Task: estimate the transition-state theory on r2SCAN+rVV10 result for the reaction Ru(EtCp)2 → C14H17Ru* + H* (by C-H scission; Ru(EtCp)2 = bis(ethylcyclopentadienyl)ruthenium) on clean Co(0001) surface (at a gas pressure of 10 Pa, in a 0.84 nm² simulation cell) (remark: this method missed its lab check on sticking probabilities; a lower, reacted state exists; crowded by its periodic images; the saddle may be that of another motion; with estimated vibrations).
Answer: Arrhenius activation energy of the reaction from the adsorbed state at 250 °C 0.63 eV, log10 of the pre-exponential factor for the reaction from the adsorbed state in s⁻¹ at 250 °C 12.4, log10 of the rate constant from the adsorbed state in s⁻¹ at 250 °C 6.3, common logarithm of the rate coefficient for the reverse process (per second) at 250 °C 3.3 and base-10 logarithm of the reactive sticking coefficient, 250 °C 0.0

Q: What does transition-state theory on optB88-vdW//r2SCAN+rVV10 give for the reaction Hf(NMe2)4 → C8H23HfN4* + H* (by C-H scission; Hf(NMe2)4 = tetrakis(dimethylamido)hafnium) at a full inhibitor layer of bis(dimethylamino)dimethylsilane (bound by SiMe2(NMe2)2 → SiC6H17N2* + ½ H2; 1.9 per nm²), less one molecule per cell, on clean Ru(0001) surface (at a gas pressure of 10 Pa, in a 1.57 nm² simulation cell) (remark: not checked against measurements; an unconfirmed saddle; with estimated vibrations)?
A: The Arrhenius activation energy of the reaction from the adsorbed state at 250 °C is 0.74 eV, the log10 of the rate constant from the adsorbed state in s⁻¹ at 250 °C is 1.5, the common logarithm of the rate coefficient for the reverse process (per second) at 250 °C is 2.7 and the base-10 logarithm of the reactive sticking coefficient, 250 °C is -5.7.

Q: What does transition-state theory on rev-vdW-DF2//r2SCAN+rVV10 give for the reaction Ru(tmm)(CO)3 → Ru(CO)3* + tmm* (Ru(tmm)(CO)3 = tricarbonyl(trimethylenemethane)ruthenium) at a full inhibitor layer of butanethiol (bound by BuSH → C4H9S* + H*; 5.1 per nm²) on bare TiSi2 (C54) (001) (at a gas pressure of 10 Pa, in a 1.57 nm² simulation cell) (remark: not checked against measurements; a surface atom is drawn up, over an unknown barrier; from a constrained structure, not a true saddle; its electronic state is in doubt; other bonds change too; the slab has a lower form; with estimated vibrations)?
A: The Arrhenius activation energy of the reaction from the adsorbed state at 250 °C is 3.84 eV, the log10 of the rate constant from the adsorbed state in s⁻¹ at 250 °C is -25.5 and the base-10 logarithm of the reactive sticking coefficient, 250 °C is -41.0.

Q: What does transition-state theory on rev-vdW-DF2//r2SCAN+rVV10 give for the reaction HfCp(NMe2)3 → C11H22HfN3* + H* (by C-H scission; HfCp(NMe2)3 = (cyclopentadienyl)tris(dimethylamido)hafnium) at a full inhibitor layer of benzaldehyde (bound by benzaldehyde → C7H5O* + ½ H2; 2.0 per nm²), less one molecule per cell, on bare W(110) (1.48 nm² cell, gas at 10 Pa) (remark: not checked against measurements; an unconfirmed saddle; with estimated vibrations)?
A: The Arrhenius activation energy of the reaction from the adsorbed state at 250 °C is 0.47 eV, the log10 of the rate constant from the adsorbed state in s⁻¹ at 250 °C is 8.6, the common logarithm of the rate coefficient for the reverse process (per second) at 250 °C is 3.7 and the base-10 logarithm of the reactive sticking coefficient, 250 °C is 0.0.

Q: What does transition-state theory on r2SCAN+rVV10 give for the reaction O-H* + Ru(tmm)(CO)3 → O-Ru(CO)3(tmm·H)* (Ru(tmm)(CO)3 = tricarbonyl(trimethylenemethane)ruthenium) at a full inhibitor layer of (tert-butyl)(dimethylamino)dimethylsilane (bound by SiMe2(tBu)(NMe2) + H* → SiC6H15* + C2H7N; 2.1 per nm²) on a-SiO2 slab with 4.1 surface OH per nm² (at a gas pressure of 10 Pa, in a 1.45 nm² simulation cell) (remark: not checked against measurements; from a constrained structure, not a true saddle; one patch of a glass that a learned potential made; the slab has a lower form; with estimated vibrations)?
A: The Arrhenius activation energy of the reaction from the adsorbed state at 250 °C is 1.64 eV, the log10 of the pre-exponential factor for the reaction from the adsorbed state in s⁻¹ at 250 °C is 11.9, the log10 of the rate constant from the adsorbed state in s⁻¹ at 250 °C is -3.9, the common logarithm of the rate coefficient for the reverse process (per second) at 250 °C is 5.2 and the log10 of the one-way (forward) rate per site in s⁻¹ at 250 °C, with no reverse reaction is -12.1.

Task: estimate the transition-state theory on rev-vdW-DF2//r2SCAN+rVV10 result for the reaction Ru(chd)(CO)3 → Ru(chd)(CO)2* + CO (Ru(chd)(CO)3 = tricarbonyl(1,3-cyclohexadiene)ruthenium) on Cu2O(100) with 5.6 bridging OH per nm² (a model of copper's native oxide) (1.43 nm² cell, gas at 10 Pa) (remark: this method missed its lab check on sticking probabilities).
Answer: Arrhenius activation energy of the reaction from the adsorbed state at 250 °C 1.22 eV, log10 of the rate constant from the adsorbed state in s⁻¹ at 250 °C 0.3, common logarithm of the rate coefficient for the reverse process (per second) at 250 °C 10.0 and base-10 logarithm of the reactive sticking coefficient, 250 °C -12.7

Task: estimate the transition-state theory on HSE06-D3(BJ)//r2SCAN+rVV10 result for the reaction O-H* + Hf(MeCp)2Me(OMe) → O-Hf(MeCp)2Me* + MeOH (Hf(MeCp)2Me(OMe) = methoxo(methyl)bis(methylcyclopentadienyl)hafnium) on hydroxylated monoclinic ZrO2(-111), with 4.5 bridging OH per nm² (1.33 nm² cell, gas at 10 Pa) (remark: r2SCAN+rVV10 missed its lab check on sticking probabilities; a lower path may exist; includes a rearrangement of the surface).
Answer: Arrhenius activation energy of the reaction from the adsorbed state at 250 °C 0.53 eV and log10 of the rate constant from the adsorbed state in s⁻¹ at 250 °C 8.5

Q: What does transition-state theory on r2SCAN+rVV10 give for the reaction [C2H3O2]* + HfCp2Cl2 → Cl* + [C2H3O2]Hf(C5H5)2Cl (HfCp2Cl2 = dichlorobis(cyclopentadienyl)hafnium) at a full inhibitor layer of acetic acid (bound by AcOH + NH2* → C2H3O2* + NH3; 4.3 per nm²) on amorphous Si3N4 with 4.3 NH2 and 4.3 NH per nm² (1.16 nm² cell, gas at 10 Pa) (remark: not checked against measurements; from a constrained structure, not a true saddle; its edge-sharing tetrahedra may be unusually reactive; one patch of a glass that a learned potential made; the slab has a lower form; with estimated vibrations)?
A: The Arrhenius activation energy of the reaction from the adsorbed state at 250 °C is 2.50 eV, the log10 of the pre-exponential factor for the reaction from the adsorbed state in s⁻¹ at 250 °C is 11.3, the log10 of the rate constant from the adsorbed state in s⁻¹ at 250 °C is -12.7 and the base-10 logarithm of the reactive sticking coefficient, 250 °C is -22.6.

Task: estimate the transition-state theory on r2SCAN+rVV10 result for the reaction C5H14NSi* + H2O → SiMe3(NMe2) + OH* at a full inhibitor layer of (dimethylamino)trimethylsilane (bound by SiMe3(NMe2) → SiC5H14N* + ½ H2; 2.0 per nm²) on clean Mo(110) surface (at a gas pressure of 10 Pa, in a 1.54 nm² simulation cell) (remark: this method missed its lab check on layers' densities and losses; includes a rearrangement of the surface).
Answer: Arrhenius activation energy of the reaction from the adsorbed state at 250 °C 0.47 eV, log10 of the pre-exponential factor for the reaction from the adsorbed state in s⁻¹ at 250 °C 12.7 and log10 of the rate constant from the adsorbed state in s⁻¹ at 250 °C 8.1

Task: estimate the transition-state theory on rev-vdW-DF2//r2SCAN+rVV10 result for the reaction Hf(NEtMe)4 → C12H31HfN4* + H* (by C-H scission; Hf(NEtMe)4 = tetrakis(ethylmethylamido)hafnium) on bare Cu(100) (1.01 nm² cell, gas at 10 Pa) (remark: this method missed its lab check on sticking probabilities; crowded by its periodic images; with estimated vibrations).
Answer: Arrhenius activation energy of the reaction from the adsorbed state at 250 °C 0.94 eV, log10 of the rate constant from the adsorbed state in s⁻¹ at 250 °C 3.4, common logarithm of the rate coefficient for the reverse process (per second) at 250 °C 5.3 and base-10 logarithm of the reactive sticking coefficient, 250 °C -4.9

Task: estimate the transition-state theory on rev-vdW-DF2//r2SCAN+rVV10 result for the reaction [C2F3O2]* + Mo(CO)6 → [C2F3O2]Mo(CO)5* + CO at a full inhibitor layer of CF3COOH (bound by CF3COOH + OH* → C2O2F3* + H2O; 3.6 per nm²), less one molecule per cell, on a-Al2O3 slab with 7.2 surface OH per nm² (at a gas pressure of 10 Pa, in a 1.11 nm² simulation cell) (remark: not checked against measurements; one patch of a glass that a learned potential made; the slab has a lower form; with estimated vibrations).
Answer: Arrhenius activation energy of the reaction from the adsorbed state at 250 °C 1.57 eV, log10 of the rate constant from the adsorbed state in s⁻¹ at 250 °C -2.1, common logarithm of the rate coefficient for the reverse process (per second) at 250 °C 10.6 and base-10 logarithm of the reactive sticking coefficient, 250 °C -11.8

Q: What does transition-state theory on r2SCAN+rVV10 give for the reaction GeCl4 → GeCl3* + Cl* on bare Si(100), with buckled dimers (p(2×2)) (1.18 nm² cell, gas at 10 Pa) (remark: this method missed its lab check on sticking probabilities; a lower path may exist; a lower, reacted state exists)?
A: The Arrhenius activation energy of the reaction from the adsorbed state at 250 °C is 0.09 eV, the log10 of the pre-exponential factor for the reaction from the adsorbed state in s⁻¹ at 250 °C is 12.3, the log10 of the rate constant from the adsorbed state in s⁻¹ at 250 °C is 11.4, the common logarithm of the rate coefficient for the reverse process (per second) at 250 °C is -15.0 and the base-10 logarithm of the reactive sticking coefficient, 250 °C is -1.0.

Q: What does transition-state theory on HSE06-D3(BJ)//r2SCAN+rVV10 give for the reaction Cl* + SiH2Cl2 → H* + SiHCl3 on Si0.5Ge0.5(100)-(2×1):Cl (1 Cl per dimer atom) (at a gas pressure of 10 Pa, in a 1.22 nm² simulation cell) (remark: r2SCAN+rVV10 missed its lab check on sticking probabilities; one random arrangement of the alloy)?
A: The Arrhenius activation energy of the reaction from the adsorbed state at 250 °C is 1.30 eV, the log10 of the rate constant from the adsorbed state in s⁻¹ at 250 °C is -1.1, the common logarithm of the rate coefficient for the reverse process (per second) at 250 °C is -3.9 and the base-10 logarithm of the reactive sticking coefficient, 250 °C is -14.7.

Task: estimate the transition-state theory on r2SCAN+rVV10 result for the reaction Hf(NMe2)4 → C8H23HfN4* + H* (by C-H scission; Hf(NMe2)4 = tetrakis(dimethylamido)hafnium) on clean Pt(111) surface (at a gas pressure of 10 Pa, in a 1.07 nm² simulation cell) (remark: this method missed its lab check on sticking probabilities; its electronic state is in doubt).
Answer: Arrhenius activation energy of the reaction from the adsorbed state at 250 °C 0.62 eV, log10 of the pre-exponential factor for the reaction from the adsorbed state in s⁻¹ at 250 °C 13.9, log10 of the rate constant from the adsorbed state in s⁻¹ at 250 °C 7.9, common logarithm of the rate coefficient for the reverse process (per second) at 250 °C 8.3 and base-10 logarithm of the reactive sticking coefficient, 250 °C 0.0

Q: What does transition-state theory on r2SCAN+rVV10 give for the reaction [C4H7O]* + Ru(EtCp)(dmpd) → dmpd* + [C4H7O]Ru(EtCp)* (Ru(EtCp)(dmpd) = (2,4-dimethylpentadienyl)(ethylcyclopentadienyl)ruthenium) at a full inhibitor layer of butanal (bound by butanal → C4H7O* + ½ H2; 5.6 per nm²) on clean (100)-oriented TiN surface (at a gas pressure of 10 Pa, in a 1.78 nm² simulation cell) (remark: not checked against measurements; from a constrained structure, not a true saddle; with estimated vibrations)?
A: The Arrhenius activation energy of the reaction from the adsorbed state at 250 °C is 6.13 eV, the log10 of the pre-exponential factor for the reaction from the adsorbed state in s⁻¹ at 250 °C is 13.6, the log10 of the rate constant from the adsorbed state in s⁻¹ at 250 °C is -45.5 and the base-10 logarithm of the reactive sticking coefficient, 250 °C is -60.0.

Q: What does transition-state theory on r2SCAN+rVV10 give for the reaction Ru(EtCp)2 → C14H17Ru* + H* (by C-H scission, and then H2O leaves to the gas; Ru(EtCp)2 = bis(ethylcyclopentadienyl)ruthenium) at a full inhibitor layer of acetylacetone (enol) (bound by Hacac + OH* → C5H7O2* + H2O; 2.8 per nm²) on native oxide of Co metal (wurtzite CoO(0001) model, 5.7 bridging OH groups per nm²) (at a gas pressure of 10 Pa, in a 1.40 nm² simulation cell) (remark: not checked against measurements; from a constrained structure, not a true saddle; other bonds change too; the highest top is that of the by-product's leaving; the true top may be higher; with estimated vibrations)?
A: The Arrhenius activation energy of the reaction from the adsorbed state at 250 °C is 3.25 eV, the log10 of the pre-exponential factor for the reaction from the adsorbed state in s⁻¹ at 250 °C is 13.2, the log10 of the rate constant from the adsorbed state in s⁻¹ at 250 °C is -18.1 and the base-10 logarithm of the reactive sticking coefficient, 250 °C is -29.7.